DFT results

[HISS] Ag₄Cu₃(100) surface (space group I4mm, #107), film 7.1 angstroms in thickness: calculated band gap = 0.0 eV
[HSE06] In4GaTe3Se2 (space group R3m), (010) surface, 8.4 Å film: calculated band gap = 0.0 eV
[HSE06] LaY₄Au₅, (110)-oriented slab, thickness ≈ 10 Å: calculated band gap = 0.0 eV
[HISS+SOC] K₆O₂Se(11-20) surface (space group P-31m, #162), film 13.8 angstroms in thickness: calculated band gap = 2.2 eV
[HSE06] CoPt, (001)-oriented slab, thickness ≈ 7 Å, Rh substituted for the outermost Pt: calculated band gap = 0.0 eV
[DD-r2SCANH] InVO₄-III: calculated band gap = 5.7 eV
[BEEF-vdW] BaCaCoN2 (space group C2/m): calculated band gap = 0.0 eV
[HSE06] Sc6Ge2PTe3 (space group C2/m), (010) surface, 11.8 Å film: calculated band gap = 0.0 eV